DFT results

When SnGe<sub>2</sub>O<sub>6</sub> (space group C222) is calculated with MACE-MPA-0 (machine-learned potential) (remark: without LO-TO splitting), the highest zone-center phonon is 906 cm-1.

When Ca2H3AsO6 (space group P-62m) is calculated with r2SCAN+D3(BJ)-ATM (remark: without LO-TO splitting), the highest zone-center phonon is 3870 cm-1.

When MgS (space group P63mc) is calculated with LDA, the calculated smallest direct gap is 3.210 eV.

We ran HSE06@PBE on a 2D sheet of stannous sulfide (isotropic in-plane strain of +1.5%) and found that its calculated band gap is 1.88 eV.

We ran HSE06@PBE on Ge<sub>5</sub>Si<sub>3</sub> (space group Cm) (uniaxial [100] strain of +3%) and found that its calculated band gap is 0.78 eV.

When CSi5N8 (space group I-4) is calculated with GLLB-SC, the calculated band gap is 4.29 eV.

When ZrSi7C8 (space group Pm) is calculated with HSE06@PBE, the calculated smallest direct gap is 2.650 eV.

When TaNb<sub>2</sub>N<sub>3</sub> (space group P-6m2) (uniaxial [11-20] strain of +2%) is calculated with LDA, the density of states within about 0.2 eV of the Fermi level is 0.092 states/eV per atom.